DFT results

delta-Ni₃Sb(100) surface (ISPIN = 1) was studied in r2SCAN meta-GGA, where its work function Φ equals 4.7 eV.
AgLi₂ (space group P6/mmm, No. 191) was studied in r²SCAN+rVV10, where its total magnetic moment per atom equals 0.0 Bohr magnetons per atom.
Within r²SCAN+U with the gap of HSE06, with independent particles, CuMn2O5 (space group C2/c) is found to have an optical constant k of the film at 365 nm of 0.62 and a n (film, λ = 365 nm) of 3.31.
Within AMSET without the carriers' screening of phonons (r²SCAN's bands fitted to HSE06's, with spin-orbit coupling), CdMgSTe (space group P3m1, No. 156) is found to have an AMSET-calculated hole mobility μh at 900 K of 12 cm2/V·s, a p-type PF_max (AMSET, 900 K) of 5.6 μW/(cm K²), an AMSET-predicted Seebeck coefficient α at nh = 10¹⁹ cm⁻³ and T = 900 K of 380 μV/K, a maximum p-type thermoelectric figure of merit at 900 K (assumed κL) of 0.41, a hole mobility μh at 900 K along the second-highest-mobility axis (AMSET) of 18 cm2/V·s and a polar optical phonon scattering rate of holes in the pure crystal at 900 K of 262.3 per ps.